When TiNbO<sub>4</sub> (space group Cmmm, #65) is calculated with r2SCAN meta-GGA, the formation energy is -3.04 eV/atom.
We ran rev-vdW-DF2 on Zr3Si2 (space group P4/mbm) and found that its density is 5.91 g/cm³, its energy above competing phases is -32 meV/atom and its states at Fermi level is 0.83 per eV per atom. In experiments on Zr3Si2 (P4/mbm), the density is 5.86 g/cm³ (D5_a tetragonal).